Within r2SCAN, the (001) face of orthorhombic W₂MoSi₆ (C222, #21) (13.2 Å film) is found to have a work function of 4.20 eV.

A (001)-oriented film of germanium dioxide (about 9 Å thick, with S for the outermost O) was studied in r2SCAN, where its VBM depth below vacuum equals 7.24 eV.

O on the N site (site 2 of 2) in rhombohedral Ti₄CN₃ (R3̄m, #166) (16.7% O) was studied in PBEsol, where its unit-cell edge length a equals 2.993 angstrom, its c-axis lattice parameter equals 29.38 angstrom, its mean dopant-site bond length (CN = 6) equals 2.168 angstrom and its volume change per atom equals 0.444 %.

Within r2SCAN, the (100) face of monoclinic nickel monoaluminide (C2/m, #12) (16.0 Å film) is found to have a surface energy σ of 2.13 J m⁻².